crystal & case & method & remark & quadrupole coupling C_Q of ¹¹⁵In [MHz] & field-gradient asymmetry η \\
\hline
amorphous InGaZnO4 (cooled at 3 K/ps) & In atom (bonded to 5 O at 2.07 to 2.21 Å), defect-free, quenched sample 3 & r²SCAN & such values missed their lab check, which had only other elements; a learned potential made the glass & 218 & 0.38 \\